Computed values

Crystal	Space group	System	Functional	Result
WAs	I41md	-	PBEsol	density of states within about 0.2 eV of the Fermi level 0.628 states/eV per atom; mean Fermi velocity 4.110 10⁵ m/s
Nb2S3Se	P3m1	-	PBE	density of states within about 0.2 eV of the Fermi level 0.868 states/eV per atom
Au2PdIn	P4/mmm	(001) plane strained biaxially by -2%	PBEsol	density of states within about 0.2 eV of the Fermi level 0.421 states/eV per atom; mean Fermi velocity 7.117 10⁵ m/s; energy relative to the unstrained cell 2.877 meV/atom; mean in-plane stress, positive in tension -1.276 GPa
Pt3PdGeSi3	Pm	(100) plane strained biaxially by -1%	PBEsol	density of states within about 0.2 eV of the Fermi level 0.237 states/eV per atom; energy relative to the unstrained cell 2.388 meV/atom; mean in-plane stress, positive in tension -2.620 GPa
TaNbWC3	P3m1	(0001) plane strained biaxially by -1%	r2SCAN	density of states within about 0.2 eV of the Fermi level 0.388 states/eV per atom; energy relative to the unstrained cell 3.958 meV/atom; mean in-plane stress, positive in tension -6.099 GPa
ZnGeN2	P-6m2	-	r2SCAN+rVV10	density of states within about 0.2 eV of the Fermi level 0.350 states/eV per atom
FeCoNi	Imm2	-	r2SCAN+rVV10	density of states within about 0.2 eV of the Fermi level 0.832 states/eV per atom; mean Fermi velocity 3.068 10⁵ m/s; spin polarisation near the Fermi level -69.16 %; largest spin moment on one atom 2.888 μB
Co3Pd3In2Bi2	Pmm2	(010) plane strained biaxially by +1%	PBEsol	density of states within about 0.2 eV of the Fermi level 0.785 states/eV per atom; spin polarisation near the Fermi level -27.46 %; largest spin moment on one atom 1.361 μB; energy relative to the unstrained cell 2.864 meV/atom; mean in-plane stress, positive in tension 2.547 GPa
Pd2GeSi	Pmn21	-	PBE	density of states within about 0.2 eV of the Fermi level 0.269 states/eV per atom
AuCd3	Pm-3m	(001) plane strained biaxially by -1.6%	LDA	density of states within about 0.2 eV of the Fermi level 0.289 states/eV per atom
CuNiTe2	R-3m	-	PBEsol	density of states within about 0.2 eV of the Fermi level 0.635 states/eV per atom; mean Fermi velocity 6.488 10⁵ m/s
TaWN2	P3m1	+2% [0001] uniaxial strain	r2SCAN	density of states within about 0.2 eV of the Fermi level 0.781 states/eV per atom; mean Fermi velocity 2.552 10⁵ m/s; energy relative to the unstrained cell 5.048 meV/atom; uniaxial stress, positive in tension 6.409 GPa
Ta2VTiSi4	Pmm2	shear strain of +2.25% between the [010] and [001] directions	PBEsol	density of states within about 0.2 eV of the Fermi level 0.470 states/eV per atom; energy relative to the unstrained cell 3.076 meV/atom; shear stress 2.983 GPa
Fe2PtNi5	Cmmm	-	WC	density of states within about 0.2 eV of the Fermi level 0.771 states/eV per atom; spin polarisation near the Fermi level -58.16 %; largest spin moment on one atom 2.857 μB
OsIrSe4	P2/m	at 1 GPa	optB88-vdW	density of states within about 0.2 eV of the Fermi level 0.985 states/eV per atom
Ga3B2P3Sb2	R3m	at 4 GPa	revPBE	density of states within about 0.2 eV of the Fermi level 0.107 states/eV per atom